DFT results

crystal & case & theory & remark & result \\
\hline
La_Ti defect in an a-HfO2/a-SiO2 stack between TiN(001) electrodes with 1.7 surplus O/nm² & z = 0.6 Å from the electrode's outer plane, interface 1 (with amorphous HfO2), 5 N + 1 O coordination, 8.6×10¹³ cm⁻² & DFT-PBEsol & one site in one model & Bader charge of the La atom 1.73 e \\
LaCl3(10-10) & top La atom (originally bonded to 8 Cl) carrying 2 acnac (the surface has 2 Cl fewer; acnac = 4-iminopent-2-en-2-olate), 1.96 nm² cell & r2SCAN+rVV10 & - & Bader charge of the La atom 2.19 e; sum of the Bader charges of the ligands -1.35 e; Δz(La), outward positive 0.08 Å; shortest bond distance from the La atom to the surface 2.91 Å; number of unbroken bonds between the La atom and the surface 6 \\